compound; symmetry; method; result
Ti₁₃Ge₃; Pmm2; r2SCAN; "average Bader volume of Ti 14.7 Å³; average Bader volume of Ge 23.9 Å³"
Sn₂Ir₂La; P2₁/m; r2SCAN; "average Bader volume of La 22.1 Å³; average Bader volume of Ir 24.9 Å³; average Bader volume of Sn 19.7 Å³"
Cu₃RhSc₄; Pmmm; r2SCAN; "average Bader volume of Sc 11.2 Å³; average Bader volume of Rh 25.2 Å³; average Bader volume of Cu 21.6 Å³"
ErSeF; Pnma; r2SCAN; "average Bader volume of Er 14.3 Å³; average Bader volume of Se 34.6 Å³; average Bader volume of F 12.8 Å³"
Na2TiPoO6; R3; r2SCAN; "average Bader volume of Na 8.4 Å³; average Bader volume of Ti 7.1 Å³; average Bader volume of Po 12.3 Å³; average Bader volume of O 15.8 Å³"
Al₂FeO₄; Imma; r2SCAN+U; "average Bader volume of Fe 8.5 Å³; average Bader volume of Al 3.5 Å³; average Bader volume of O 13.0 Å³"
Pd₂TiMgSb₂; I-42d; r2SCAN; "average Bader volume of Mg 6.2 Å³; average Bader volume of Ti 11.6 Å³; average Bader volume of Pd 23.3 Å³; average Bader volume of Sb 28.3 Å³"
RhScGe; P4/nmm; r2SCAN; "average Bader volume of Sc 11.8 Å³; average Bader volume of Rh 17.6 Å³; average Bader volume of Ge 22.7 Å³"
In2TaF8; P-1; r2SCAN+rVV10; "average Bader volume of In 20.9 Å³; average Bader volume of Ta 8.6 Å³; average Bader volume of F 15.0 Å³"
lacunar spinel V₄AlS₈; F-43m; r2SCAN; "average Bader volume of Al 5.4 Å³; average Bader volume of V 9.2 Å³; average Bader volume of S 23.2 Å³"
Sn₂Mg₂Sr; P2₁/m; r2SCAN; "average Bader volume of Sr 22.6 Å³; average Bader volume of Mg 8.2 Å³; average Bader volume of Sn 50.5 Å³"
C13H18N2O7; P1; r2SCAN+rVV10; "average Bader volume of C 7.2 Å³; average Bader volume of H 5.7 Å³; average Bader volume of O 15.7 Å³; average Bader volume of N 12.2 Å³"
Co₂Y₅; C2/c; r2SCAN; "average Bader volume of Y 21.8 Å³; average Bader volume of Co 34.4 Å³"
Ag₆ScLa₅; Immm; r2SCAN; "average Bader volume of La 24.8 Å³; average Bader volume of Sc 13.1 Å³; average Bader volume of Ag 29.7 Å³"
IrLaP; P2₁3; r2SCAN; "average Bader volume of La 21.4 Å³; average Bader volume of Ir 24.0 Å³; average Bader volume of P 17.4 Å³"
CdBi₂O₆; P321; r2SCAN; "average Bader volume of Bi 12.8 Å³; average Bader volume of Cd 14.6 Å³; average Bader volume of O 14.1 Å³"
Y2ZrRh2; Immm; r2SCAN; "average Bader volume of Y 16.9 Å³; average Bader volume of Zr 20.3 Å³; average Bader volume of Rh 28.4 Å³"
Sn₂CsBr₅; I4/mcm; r2SCAN+rVV10; "average Bader volume of Cs 36.3 Å³; average Bader volume of Sn 23.9 Å³; average Bader volume of Br 37.2 Å³"
Ir₄RhMn; C2/m; r2SCAN; "average Bader volume of Mn 9.2 Å³; average Bader volume of Rh 13.4 Å³; average Bader volume of Ir 15.3 Å³"
Rb5UF9; Cmc21; r2SCAN+U; "average Bader volume of Rb 25.2 Å³; average Bader volume of U 15.7 Å³; average Bader volume of F 16.2 Å³"
Ni₂Te; P-3m1; r2SCAN+rVV10; "average Bader volume of Ni 11.5 Å³; average Bader volume of Te 28.0 Å³"
OsYbB₄; Pbam; r2SCAN; "average Bader volume of Yb 12.4 Å³; average Bader volume of Os 15.0 Å³; average Bader volume of B 8.1 Å³"
InScTl₂I₆; R3; r2SCAN+rVV10; "average Bader volume of Tl 35.7 Å³; average Bader volume of Sc 11.5 Å³; average Bader volume of In 30.3 Å³; average Bader volume of I 50.4 Å³"
SrCaCu2F8; I-4; r2SCAN+U; "average Bader volume of Sr 15.7 Å³; average Bader volume of Ca 11.2 Å³; average Bader volume of Cu 11.4 Å³; average Bader volume of F 14.1 Å³"
Ga₃Pt₄ZrLa₂; P-4m2; r2SCAN; "average Bader volume of La 21.5 Å³; average Bader volume of Zr 15.0 Å³; average Bader volume of Pt 25.0 Å³; average Bader volume of Ga 14.9 Å³"
Li3Ag(NO3)4; R32; r2SCAN; "average Bader volume of Li 3.2 Å³; average Bader volume of Ag 17.7 Å³; average Bader volume of N 5.4 Å³; average Bader volume of O 13.4 Å³"
C₉H₁₆O₄; P-1; r2SCAN+rVV10; "average Bader volume of C 7.6 Å³; average Bader volume of H 5.5 Å³; average Bader volume of O 17.6 Å³"
RhInBi; F-43m; r2SCAN; "average Bader volume of Rh 21.3 Å³; average Bader volume of In 20.6 Å³; average Bader volume of Bi 26.4 Å³"
Ti₃HfAs₄; P3m1; r2SCAN; "average Bader volume of Hf 13.9 Å³; average Bader volume of Ti 10.4 Å³; average Bader volume of As 24.5 Å³"
Ni₂LaSi; R-3m; r2SCAN; "average Bader volume of La 22.4 Å³; average Bader volume of Ni 15.2 Å³; average Bader volume of Si 16.6 Å³"
ScCsGeBr₆; P312; r2SCAN+rVV10; "average Bader volume of Cs 39.5 Å³; average Bader volume of Sc 10.4 Å³; average Bader volume of Ge 17.2 Å³; average Bader volume of Br 39.5 Å³"
RhPd₂Sb; F-43m; r2SCAN; "average Bader volume of Pd 15.3 Å³; average Bader volume of Rh 15.9 Å³; average Bader volume of Sb 16.9 Å³"